Computed values

Ga3InC3 (11-20) surface in P-6m2, No. 187, 3.4 Å thick layer by DFT (PBEsol) => EA 4.23 eV
Zn2BeS2Se (010) surface in Imm2, No. 44, 5.6 Å thick layer by DFT (r2SCAN) => EA 3.19 eV
hexagonal BiNa3 (0001) surface in P63/mmc, No. 194, 19.3 Å thick layer by hybrid DFT (HSE06) => EA 2.72 eV
Os2P2NCl (010) surface in Pc, No. 7, 5.6 Å thick layer by hybrid DFT (HSE06) => EA 4.67 eV
ordered Hg0.5Zn0.5Te (11-20) surface in P3m1, No. 156, 6.8 Å thick layer by DFT (PBEsol) => EA 3.95 eV
SnSi4C3Ge2 (11-20) surface in R3m, No. 160, 3.5 Å thick layer by DFT (r2SCAN) => EA 4.07 eV
Ba2PCl in R-3m, (11-20) surface, 9.2 Å film by HSE06@PBE => EA 1.60 eV
GeSi3C (010) surface in Cm, No. 8, 3.5 Å thick layer by DFT (PBE) => EA 4.22 eV
In3Al2AsSb4 in R3m, (11-20) surface, 4.4 Å film by DFT (PBEsol) => EA 3.77 eV
Ca4P2O (100) surface in I4/mmm, No. 139, 11.3 Å thick layer by PBE+D3(BJ) => EA 2.63 eV
zinc-blende Si0.5Ge0.5 (110) surface, hydrogen-terminated film, 5.9 Å thick by HSE06@PBE => EA 2.90 eV
GeSi5 (100) surface in Imm2, No. 44, hydrogen-terminated film, 7.8 Å thick by DFT (PBEsol) => EA 3.59 eV
carobbiite (KF), (110)-oriented surface, 3.8 Å thick layer by PBE+D3(BJ) => EA 1.00 eV
Sn3ZnO4 in I4mm, No. 107, isolated sheet, 2 layers thick by PBE+D3(BJ)+U (remark: doubtful) => EA 3.61 eV
MgCd2Te3 in P3m1, (11-20) surface, 9.3 Å film by DFT (r2SCAN) => EA 3.61 eV
1T-HfS2 in P-3m1, No. 164, isolated sheet, 2 layers thick by DFT (PBE) => EA 5.28 eV
WSSe in R3m, No. 160, isolated sheet, 4 layers thick by DFT-LDA (remark: doubtful) => EA 5.78 eV
Al5P2As2Sb in Imm2, (010) surface, 8.1 Å film by DFT-LDA => EA 4.40 eV
K2Pb2Si2O7 in P-3, (10-10) surface, 14.9 Å film by HSE06+D3(BJ) => EA 1.33 eV
ordered Cd0.4Zn0.6S (11-20) surface in R3m, No. 160, 3.9 Å thick layer by DFT (PBEsol) => EA 3.57 eV
2H-GaS, isolated sheet, 1 layer thick by PBE+D3(BJ) => EA 3.72 eV
ordered In0.25Ga0.75As (010) surface in Cm, No. 8, 4.1 Å thick layer by revTPSS => EA 3.63 eV
ordered PbS0.8Te0.2 (110) surface in I4/m, No. 87, 13.4 Å thick layer by DFT (PBEsol) => EA 3.54 eV
ZnSiN2 in R3m, (11-20) surface, 4.5 Å film by DFT-LDA => EA 4.78 eV
ordered Hf0.5Zr0.5Se2, neutral antisite Hf on the Zr sublattice in a sheet, calculated in a cell of 36 atoms by hybrid DFT (HSE06) => EA 4.91 eV
alpha-SnO in P4/nmm, No. 129, isolated sheet, 3 layers thick by r²SCAN+D3(BJ) => EA 3.79 eV; vs measured: SnO (P4/nmm): electron affinity 3.8 eV (printed film about 4 nm thick, UPS)
ordered Mg0.75Zn0.25O (11-20) surface in R-3m, No. 166, 6.0 Å thick layer by DFT (PBE) => EA 3.44 eV
Bi3Sb3Se3Te5S, isolated sheet by DFT (r2SCAN) (remark: doubtful) => EA 4.20 eV
SnHfO4 (010) surface in Cmmm, No. 65, 6.8 Å thick layer by DFT (PBE) => EA 5.19 eV
SnSi2Ge3 (100) surface in I-4m2, No. 119, hydrogen-terminated film, 6.1 Å thick by DFT (PBE) => EA 3.49 eV
IrTaTe4, substitutional Nb impurity at the Ta site in a sheet, Nb doping level: 16.7% by hybrid DFT (HSE06) (remark: doubtful: the k-mesh, or the interpolation on it, may be too coarse) => EA 4.45 eV
In2TeSe in Cm, sheet, 2 layers by rev-vdW-DF2 (remark: doubtful) => EA 4.78 eV